DFT results

PET-MAD-S 1.6 (machine-learned potential) predicts that NbTiN₂ in C2/m, #12 (uniaxially strained by +1.5% along [010]) has a ΔE vs. the undeformed cell of 1.970 meV per atom and a longitudinal stress in uniaxial tension (+) or compression (−) of 4.217 GPa.
MACE-MPA-0 (machine-learned potential) gives NbVO₄ in Cmmm, #65 ((001) biaxial strain, ε = +3%) a ΔE vs. the undeformed cell of 15.93 meV per atom and an average in-plane stress (tensile positive) of 7.218 GPa.
GFN1-xTB (tight binding) gives rock-salt TiN in Fm3̄m, #225 (+3% [001] uniaxial strain, lateral dimensions fixed) a ΔE vs. the undeformed cell of 9.930 meV per atom and a longitudinal stress in uniaxial tension (+) or compression (−) of 9.870 GPa.
PET-OMat-S (machine-learned potential) gives Cu₃PS₂Se₂ in C2, #5 (+2.25% [100]/[010] shear strain) a ΔE vs. the undeformed cell of 1.267 meV per atom and a shear stress of 0.975 GPa.
PBEsol predicts that a two-dimensional (2D) nanosheet of WCSe (both in-plane lattice constants changed by +3%) has a ΔE vs. the undeformed cell of 20.43 meV per atom and an average in-plane stress σ2D (+ tensile, − compressive) of 3.879 N/m.
r²SCAN predicts that a two-dimensional (2D) nanosheet of CdBr₂ (both in-plane lattice constants changed by +1.5%) has a ΔE vs. the undeformed cell of 2.508 meV per atom and an average in-plane stress σ2D (+ tensile, − compressive) of 0.565 N/m.
PBEsol gives B20 CoSi ((001) biaxial strain, ε = -3%) a ΔE vs. the undeformed cell of 28.64 meV per atom and an average in-plane stress (tensile positive) of -15.04 GPa.
rev-vdW-DF2 predicts that ReNCl₄ in I4, #79 (uniaxially strained by +0.8% along [001]) has a ΔE vs. the undeformed cell of 0.246 meV per atom and a longitudinal stress in uniaxial tension (+) or compression (−) of 0.514 GPa.
SevenNet-l3i5 (machine-learned potential) gives ordered CdSe₀.₂Te₀.₈ in I4/mmm, #139 (uniaxially strained by -1% along [110]) a ΔE vs. the undeformed cell of 0.508 meV per atom and a longitudinal stress in uniaxial tension (+) or compression (−) of -0.598 GPa.
GFN1-xTB (tight binding) predicts that Ni₂CoIrSi₄ in Pm, #6 ((001) biaxial strain, ε = +1.5%) (remark: doubtful: it relaxed to a cell whose proportions differ from the given one's by over 8%) has a ΔE vs. the undeformed cell of 3.724 meV per atom and an average in-plane stress (tensile positive) of 2.754 GPa.
PET-OMAD-S (machine-learned potential) gives MoVTa₂P₄ in Pm, #6 (uniaxially strained by -1% along [010]) a ΔE vs. the undeformed cell of 0.843 meV per atom and a longitudinal stress in uniaxial tension (+) or compression (−) of -1.839 GPa.
PBE predicts that SnSi3C4 in Amm2 (+4.5% uniaxial strain along [001], other dimensions held) has a ΔE vs. the undeformed cell of 22.88 meV per atom and a longitudinal stress in uniaxial tension (+) or compression (−) of 13.68 GPa.
PBEsol gives zinc blende ZnS in F-43m (-2% biaxial strain in the (001) plane) a ΔE vs. the undeformed cell of 4.752 meV per atom and an average in-plane stress (tensile positive) of -1.995 GPa.
CHGNet 0.3.0 (machine-learned potential) predicts that Cu₂Ni₂Ru in C2/m, #12 ((100) biaxial strain, ε = +3%) has a ΔE vs. the undeformed cell of 10.22 meV per atom and an average in-plane stress (tensile positive) of 3.885 GPa.
PET-MAD-S 1.6 (machine-learned potential) gives Ti₂PbSrO₆ in P4/mmm, #123 ((001) biaxial strain, ε = +1.5%) a ΔE vs. the undeformed cell of 5.637 meV per atom and an average in-plane stress (tensile positive) of 4.871 GPa.
LAK predicts that SnPb₄Se₅ in I4/mmm, #139 ((001) biaxial strain, ε = +2%) has a ΔE vs. the undeformed cell of 8.448 meV per atom and an average in-plane stress (tensile positive) of 2.078 GPa.